When YTi₂S₄I (P4/mmm, no. 123) is calculated with DFT-PBEsol, the lattice constant a is 4.657 Å, the lattice constant c is 9.058 Å, the density is 3.717 g/cm³, the mean distance to the nearest neighbour is 2.447 Å and the shortest distance between two atoms is 2.334 Å.
When ordered Ge₀.₂₅Si₀.₇₅ (Pmn2₁, no. 31) is calculated with DFT-PBE, the theoretical band gap is 0.45 eV.